Computed values

crystal & space group & system & method & remark & result \\
\hline
nickel disilicide (NiSi$_{2}$) & Fm$\bar{3}$m, No. 225 & platinum hopping between interstitial positions & r²SCAN & - & Q$_{Bader}$(Pt), lowest-energy state -2.17 e; magnetic moment of Pt in the lowest-energy state 0 μB; ΔV$_{rel}$ (ground state) 15.9 Å³; shortest Pt–Si interatomic distance in the most stable configuration 2.44 Å; shortest Pt–Ni interatomic distance in the most stable configuration 2.82 Å \\
excess Pt atom in non-crystalline ZrB$_{2}$ & - & relaxed from the largest voids, mean over sites & r²SCAN & a learned potential made the glass & q$_{Bader}$(Pt) at the lowest-barrier saddle point -1.26 e; volume assigned to platinum by Bader partitioning at the transition state of the lowest-activation-energy hop 21.3 Å³; magnetic moment of Pt at the easiest hop's saddle 0 μB; distance between Pt and the closest neighboring atom at the saddle point of the lowest-barrier jump 2.06 Å \\
pristine platinum (111) substrate & - & surface Pt atom (bonded to 9 Pt, and to Cl and Hf of the adsorbate; 0.1 Å above the adsorbate-free surface's top heavy atom) beside intact adsorbed HfCl4, coverage 0.94 per nm² & r²SCAN on r²SCAN+rVV10 geometries & - & Bader atomic charge q(Pt) in the electronic ground state -0.06 e; Pt Bader charge (core-hole state, incl. hole charge) 0.01 e \\
niobium (Nb) & Im$\bar{3}$m, No. 229 & Pt solute atom at an Nb lattice site, coherent TB on (112),, after sliding sideways from the ideal structure & r²SCAN & - & Bader charge of Pt at the site nearest the fault plane -1.85 e; nearest-neighbour distance of Pt at the site closest to the fault plane 2.807 Å; QTAIM charge of Pt at a site remote from the fault -1.88 e; shortest bond length of Pt in the bulk-like region away from the fault 2.851 Å; defect relaxation volume away from the fault, in the bulk-like region -4.7 Å³ \\
excess Pt atom in non-crystalline Al$_{2}$O$_{3}$ & - & charge 0, mean over cells' lowest sites & r²SCAN & a learned potential made the glass & net atomic charge of Pt from Bader analysis -0.31 e; net spin moment 0.0 μB \\